formula; space group; case; method; remark; Al 2p core-level binding energy shift from the defect-free crystal [eV]; initial-state contribution to the Al 2p core-level shift relative to the perfect crystal [eV]; final-state contribution to the Al 2p core-level shift relative to the perfect crystal [eV]
alpha-Al2O3; R-3c; interstitial Rh, charge +3, atom: Al with 6 O at 1.86 to 1.91 Å, 1 Rh at 2.25 Å and 1 Al at 2.30 Å, part of the defect; r2SCAN ΔSCF; such values missed their lab check, which had only other elements; 1.54; 1.83; -0.29